Calculated properties

At the r2SCAN+rVV10 level, the reaction N-W(NtBu)2(NMe2)* + N2H4 → N-W(NtBu)2(NHNH2)* + HNMe2 (co-reactant's ligand exchange; following N-H* + W(NtBu)2(NMe2)2 → N-W(NtBu)2(NMe2)* + HNMe2; the grafted W is bonded to one NH of the surface) on β-Si3N4(0001) slab with 6.0 NH2 and 6.0 NH surface sites per nm² (A_cell = 1.50 nm²) (remark: not checked against measurements) shows an adsorption energy prior to reaction (negative values indicate binding) of -0.51 eV, a reaction energy after byproduct desorption, relative to the separated reactants of 0.04 eV, a ΔE_rxn (separated reactants → separated products, best site found) of -0.06 eV, a pre-desorption reaction energy E_rxn (vs. separated reactants) of -0.41 eV and an energy of desorption of the volatile reaction product of 0.44 eV.
At the PBE0-D3(BJ)//ωB97X-D3(BJ) level, the gas-phase protolysis SiHCl(NH2)2 + NH3 → SiH(NH2)3 + HCl (remark: the same calculation in ωB97M-V missed its lab check on activation energies) shows an enthalpy of the singlet transition state for step 2 of 2 relative to the separated reactants at 298 K of -1.7 kJ mol⁻¹.
At the dielectric-dependent range-separated hybrid r2SCAN level, the adjacent Nb_Mo–P_S complex in free-standing monolayer 2H-MoS2 shows a q at E_F = E_VBM + E_g/2 of -1 e, a highest stable charge state of 1 e and a lowest accessible stable charge state q of -2 e.
At the hybrid DFT (HSE06) level, an In vacancy with added H near the interface of amorphous HfO2 on amorphous In2O3 (0.8 Å into the amorphous In2O3 from interface 1) (remark: one site in one model; this method missed its lab check) shows an a_iso (17O, atom with the most spin, q = -1) of -53.9 MHz.
According to DFT (LDA), a periodically repeated stack of (001)-oriented TiO2 and HfO2 layers on a common anatase lattice (2/1 periodicity in cation planes, stress-free C2/c structure, ideal anatase frame with a ≤ b) (remark: the same calculation in r2SCAN+rVV10 missed its lab check) has a frequency of the soft mode polarized along a of 227 cm⁻¹, a b-axis soft-mode frequency of 227 cm⁻¹, a soft phonon frequency for polarization along c of 231 cm⁻¹, a proportion of the ionic dielectric response along a arising from the soft phonon of 0.13, a soft-mode share of the b-axis lattice permittivity of 0.13 and a fraction of the c-axis ionic permittivity due to the soft mode of 0.11.
According to TASK, N_O near the a-Al2O3/a-In3GaZn2O8 interface (z = 0.1 Å into amorphous In3GaZn2O8, with z = 0 at interface 1) (remark: one site in one model; a metastable level in HSE06; the glass itself may hold the carrier; includes a wider rearrangement of the stack; its depth differs with its charge; the same calculation in HSE06 missed its lab check) has a defect level (+2/+1) above E_V of a-In3GaZn2O8 of 1.49 eV.
At the r2SCAN+rVV10//rev-vdW-DF2 level, dissociation of adsorbed MoO2Cl2 into MoOCl2* and O* on Si-terminated MoSi2(112) (tetragonal phase) bearing 4.0 N(CH3)2 per nm² (slab cell with a surface area of 1.24 nm²) (remark: the same calculation in rev-vdW-DF2 missed its lab check on clean surfaces' barriers; the surface itself rearranges; it may split as it lands) shows an energy barrier for the surface reaction from the adsorbed initial state of 0.25 eV.
According to G0W0@ωB97X-D3(BJ)//ωB97X-D3(BJ), gaseous MoOClBr (name: bromochlorooxomolybdenum) (remark: not checked against measurements) has a BE of occupied level 13 (levels counted from the highest, degeneracies grouped) of 24.1 eV, a BE of occupied level 14 (levels counted from the highest, degeneracies grouped) of 24.9 eV and a BE of occupied level 15 (levels counted from the highest, degeneracies grouped) of 29.1 eV.
At the DD-PBE0 on HSE06 geometries level, a complex of Si-site Be and interstitial O (Be_Si–O_i) in 4H-SiC (4H polytype, charge -1, spin 1/2, on the quasi-cubic site of Si, about Cs symmetry, nucleus: Si with 4 C at 1.81 to 1.88 Å, 1.81 Å from the atom with the most spin, mean of 2 alike) (remark: the isotropic part lacks core polarization) shows an isotropic HFCC of ²⁹Si of 32.2 MHz and an axial component b of the ²⁹Si hyperfine tensor (A∥ = a + 2b) of 0.95 MHz.
According to PBE0-D3(BJ)//ωB97X-D3(BJ), the gas-phase ion-pair formation e⁻ + Sc(tBu)Cl2 → Sc(tBu)Cl⁺ + Cl⁻ + e⁻ (remark: not checked against measurements) has a thermochemical threshold E_th(0 K) of 7.51 eV.
According to transition-state theory on HSE06-D3(BJ)//r2SCAN+rVV10, the reaction C3H8(g) → CH(CH3)2* + H* (dissociative adsorption; CH(CH3)2 goes to the Al atom and H to the N atom) at two top atoms that face each other across a trough (bare Al and bare N) on bare (10-10) face of AlN (A_cell = 1.23 nm²) (remark: r2SCAN+rVV10 missed its lab check on barriers) has a common logarithm of the reaction rate in s⁻¹ per open site under 1 Torr of reactant gas at 1100 °C of 2.6, a common logarithm of the reaction rate in s⁻¹ per open site under 1 Torr of reactant gas at 1350 °C of 2.7, a common logarithm of the reaction rate in s⁻¹ per open site under 1 Torr of reactant gas at 1600 °C of 2.7, a log10 k for the surface reaction of the adsorbed reactant (k in s⁻¹, 1100 °C) of 10.3, a log10 k for the surface reaction of the adsorbed reactant (k in s⁻¹, 1350 °C) of 10.6 and a log10 k for the surface reaction of the adsorbed reactant (k in s⁻¹, 1600 °C) of 10.8.
At the detailed balance with unit sticking on rev-vdW-DF2 level, Al(Me-amd)(CH3)2 adsorbed on Ru(0001) (Me-amd: N,N'-dimethylacetamidinate) (remark: this method missed its lab check on binding energies; a bond is so stretched that an adsorbate may be little more than its pieces; some starts fell apart, so it may be short-lived) shows a log10(k_des/s⁻¹) at 300 °C of -1.9 and a log10(k_des/s⁻¹) at 400 °C of 1.5.
At the RPBE ΔSCF on r2SCAN+rVV10 geometries level, a surface Al atom (bonded to 6 Al, and to Cl of the adsorbate; 0.3 Å above the adsorbate-free surface's top heavy atom) beside the adsorbed product of the step TiCl4 → TiCl3* + Cl* on bare (111)-oriented aluminum surface (coverage 0.91 × 10¹⁴ cm⁻²) (remark: its lab check passed, but had no case like this; the product may have lower forms) shows a binding energy of the Al 2p3/2 photoemission line (zero at the Fermi level, calibrated using one measured line) of 73.07 eV and an Al 2p3/2 core-level shift with respect to the substrate line of 0.42 eV.
At the HSE06 ΔSCF on r2SCAN+rVV10 geometries level, a V atom (in C6H13O3V; bonded to 3 O, and to 2 O of the surface) of the adsorbed product of the step O-VO(OiPr)2* + H → O-VO(OiPr)(OCMe2)* + H2 (earlier: VO(OiPr)3 binds at O-H and loses OiPr as iPrOH) on hydroxylated α-cristobalite SiO2(101) (single silanols, 4.9 OH/nm²) (coverage 0.61 × 10¹⁴ cm⁻²) (remark: not checked against measurements; the product may have lower forms; about the mean of a spin-split line; less sure for a transition metal in a compound) shows a core-level V 2p3/2 binding-energy shift (relative to V bonded to 4 O in gaseous VO(OiPr)3) of -1.28 eV.
According to LDA on r2SCAN+rVV10 geometries, a shorted capacitor of polar (Pca21) Hf0.5Zr0.5O2 (001) between Ti-ended TiN(111) electrodes (8 cation planes thick, ordered alloy, rock-salt TiN strained to fit the film, abrupt single-domain model, polarization counted from cubic fluorite, with 1/6 O removed for each outermost cation at its top interface, polarized away from the top interface) (remark: not checked against measurements; the film became distorted at an interface) has an electric field in the film perpendicular to the interfaces (positive in the polarisation direction) of -2.5 MV/cm.
According to DFT (r2SCAN), an O atom (bonded to 1 In and 4 Zn; 4.00 Å from the defect) at interstitial H (charge -1; as H on metal; nearest metals In at 1.8 Å, Zn at 1.8 Å, Zn at 2.8 Å, Zn at 2.9 Å and Zn at 3.0 Å) in In-Zn-O in the amorphous phase (In:Zn at. ratio 1:5) (remark: such values missed their lab check; a learned potential made the glass; usually not the lowest form at this charge; the sign means little, as η is near 1) has a ¹⁷O quadrupole coupling constant (C_Q) of -1.44 MHz and an asymmetry parameter η of the electric field gradient tensor of 0.95.
According to LAK on r2SCAN geometries, an O atom (bonded to 3 Ga and 1 Zn; 3.02 Å from the defect) at interstitial H (charge -1; as H on metal; nearest metals Ga at 1.6 Å, Ga at 2.7 Å, Ga at 3.2 Å, Ga at 3.2 Å and Zn at 3.4 Å) in Ga-Zn-O in the amorphous phase (Ga:Zn at. ratio 5:1) (remark: such values missed their lab check; a learned potential made the glass; usually not the lowest form at this charge; includes a lasting rearrangement of the glass) has a ¹⁷O quadrupole coupling constant (C_Q) of 3.34 MHz.
At the r2SCAN+rVV10 level, CO2/r-SnO2(110) (clean) (not dissociated, surface concentration 0.78E14 cm-2) shows a shortest O-Sn bond length between adsorbate and surface of 2.06 Å, a shortest C-O bond length between adsorbate and surface of 1.46 Å and a largest change in carbon-oxygen bond length on adsorption of 0.141 Å.
At the r2SCAN ΔSCF on r2SCAN+rVV10 geometries level, a C atom (in C11H10Co2O5; bonded to O and Co, and to 3 Co of the surface; one of 3 alike) of the adsorbed product of the step CCTBA → CO* + C11H10Co2O5* (CCTBA dissociates at its Co-C bond) on bare Co(0001) (coverage 1.19 per nm²) (remark: its lab check passed, but had no case like this; the product may have lower forms) shows a binding energy of the C 1s photoemission line (zero at the Fermi level, calibrated using one measured line) of 285.53 eV.
According to collision-limit rate theory on PW6B95-D3(BJ)//ωB97X-D3(BJ), NbH3Cl2 + AlH3 → NbH4Cl + AlH2Cl (gas-phase ligand exchange) (remark: not checked against measurements; no saddle was found, and the real rate may be far lower; the pair may be trapped as a complex) has a log10 of an upper limit on the rate constant (cm³ molecule⁻¹ s⁻¹) at 100 °C in the high-pressure limit of -15.1, a log10 of an upper limit on the rate constant (cm³ molecule⁻¹ s⁻¹) at 200 °C in the high-pressure limit of -13.6, a log10 of an upper limit on the rate constant (cm³ molecule⁻¹ s⁻¹) at 300 °C in the high-pressure limit of -12.6 and a log10 of an upper limit on the rate constant (cm³ molecule⁻¹ s⁻¹) at 400 °C in the high-pressure limit of -11.9.
According to r2SCAN ΔSCF on HSE06 geometries, a Ga atom (bonded to 1 O at 1.89 Å and 3 N at 1.89 to 1.95 Å; bonded to the added O; 1.5 Å into the GaN from the interface at the N face (000-1) of GaN) at an N dangling bond (backed by three Ga) with O in place of the N (charge 0; 1.1 Å into the GaN from the interface at the N face (000-1) of GaN) in a stack of SiO2/GaN stack with interfaces on the polar GaN faces (remark: atoms' shifts narrowly missed their lab check; one small model of the interface) has a Ga 2p core-level shift (CLS) from the mean binding energy inside the GaN in the absence of the defect of 0.20 eV.
At the DFT (r2SCAN) level, an interfacial Ge dangling bond (Si₂Ge back-bonds) at SiO2 on unstrained Si0.75Ge0.25(001) (1.4 Å into the Si0.75Ge0.25 from interface 1, total charge 0, reaction: Ge• + H2 → Ge-H + H) (remark: one path at one site in one model; the same calculation in HSE06 missed its lab check) shows a ΔE(∞), reactants and products each at infinite separation of 1.59 eV.
At the HSE06 on r2SCAN geometries level, an O atom (bonded to 2 Ga and 1 Zn at 1.84 to 2.13 Å) in melt-quenched amorphous InGaZnO4 (quench rate 3 K/ps) (defect-free, melt-quenched sample 6) (remark: such values missed their lab check; a learned potential made the glass; the sign means little, as η is near 1) shows a ¹⁷O quadrupole coupling constant (C_Q) of -5.53 MHz.
At the HSE06 on r2SCAN geometries level, an O atom (bonded to 1 In and 2 Ga at 1.83 to 2.18 Å) (the higher in coupling of 2 such) in In-Ga-O in the amorphous phase (In:Ga at. ratio 1:5) (defect-free, melt-quenched sample 6) (remark: such values missed their lab check; a learned potential made the glass) shows a ¹⁷O quadrupole coupling constant (C_Q) of 5.71 MHz.
According to harmonic transition-state theory on RPBE//rev-vdW-DF2, the loss of one Cl atom from adsorbed IrCl3 to the Ir(111) surface, leaving IrCl2* and Cl*, at a CH3 precoverage of 7.8 per nm² (slab cell with a surface area of 1.03 nm²) (remark: may be too fast, as any rise to the separated fragments isn't counted; the reactant is unbound in this method, so this means little) has a log10 of the rate constant of the forward reaction in s⁻¹ at 200 °C of 7.6, a log10 of the rate constant of the forward reaction in s⁻¹ at 300 °C of 8.5 and a log10 of the rate constant of the forward reaction in s⁻¹ at 400 °C of 9.2.
At the binary-encounter-Bethe (BEB) theory on G0W0 levels//ωB97X-D3(BJ) level, gaseous Ru(O)H (name: hydridooxoruthenium) (remark: not checked against measurements) shows a 10 eV total electron ionisation (EI) cross-section of 0.152 Å², a 12 eV total electron ionisation (EI) cross-section of 0.661 Å², a 15 eV total electron ionisation (EI) cross-section of 1.83 Å², a 20 eV total electron ionisation (EI) cross-section of 3.68 Å², a 30 eV total electron ionisation (EI) cross-section of 5.95 Å² and a 50 eV total electron ionisation (EI) cross-section of 7.74 Å².
According to rev-vdW-DF2, adsorbed SiHI2 on the Si-terminated CoSi2(111) slab with a preadsorbed iPr-amd coverage of 1.3 nm⁻² (1.49 nm² cell, iPr-amd: N,N'-diisopropylacetamidinate) has a minimum adsorbate–surface Si–Co distance of 2.25 Å, a shortest silicon-silicon bond from adsorbate to surface of 2.80 Å, a longest I-Si bond length in the adsorbate of 2.59 Å and a d_Si–H of the adsorbed species of 1.51 Å.
At the LAK with a full core hole on r2SCAN geometries level, an O atom (neighbours Ga at 1.83 Å (which has 4 O), Ga at 1.84 Å (4 O), Zn at 1.97 Å (4 O)) in amorphous Ga-Zn oxide (Ga:Zn = 1:2) (defect-free, quenched sample 2, 1 eV broadening, energy scale calibrated to ZnO's measured peak) (remark: not checked against measurements; a learned potential made the glass) shows an absolute height of the 1st of 4 peaks in the oxygen K-edge absorption spectrum of 1.04 Mb, a peak absorption cross section at the oxygen K edge (2nd peak out of 4) of 0.94 Mb, a photoabsorption cross-section σ at the 3rd of 4 O K-edge peaks of 0.48 Mb and an O K-edge absorption cross section at the 4th of 4 peaks of 0.47 Mb.
According to RPBE//r2SCAN+rVV10, the reaction NH3(g) → N(surface) + 3/2 H2(g) on rearranged bare C54-TiSi2(001) carrying 15.3 adsorbed N per nm² (1.57 nm² slab cell) (remark: not checked against measurements; a rebuilt layer, which a real surface needn't reach) has an average reaction energy from zero to this coverage of -0.21 eV.
At the DFT (r2SCAN) level, a Ga atom (bonded to 5 O; 2.38 Å from the defect) at interstitial H (charge -1; as a hydroxyl; nearest metals Zn at 2.4 Å, Ga at 2.4 Å, Ga at 2.5 Å, Ga at 2.7 Å and In at 2.9 Å) in amorphous multicomponent oxide with In, Ga and Zn cations in a mole ratio of 3:2:1 (remark: such values missed their lab check; a learned potential made the glass; metals trap two of the electrons, and in HSE06 such forms are almost never as stable as charge +1; includes a lasting rearrangement of the glass; the sign means little, as η is near 1) shows a gallium-71 quadrupolar coupling C_Q of -21.0 MHz and an asymmetry parameter η of the electric field gradient tensor of 0.96.
At the r2SCAN+rVV10 + harmonic transition-state theory on rescaled r2SCAN geometries and vibrations level, S_i migration in CoSi [P2_13] (H2S/H2 atmosphere at 1 bar per gas, treated as a dilute solid solution with no compound precipitation) (remark: not checked against measurements; the small cell strains the interstitial, raising its energy; the small cell strains the saddle, raising its energy) shows a common logarithm of the permeability coefficient in atoms per metre per second at 100 °C of -83.0, a common logarithm of the permeability coefficient in atoms per metre per second at 400 °C of -37.7 and a common logarithm of the permeability coefficient in atoms per metre per second at 800 °C of -16.7.
According to DFT (r2SCAN), a complex of O-site N and Si-site P (N_O–P_Si) in hafnon (HfSiO4) (charge +1, Cs symmetry, local vibrational mode: the only one) (remark: its lab check passed, but had no case like this; may lie within the host's longitudinal optical band) has a wave number within the harmonic approximation of 1131 cm⁻¹ and a ν̃_harm (¹⁴N → ¹⁵N at the defect's N) of 1129 cm⁻¹.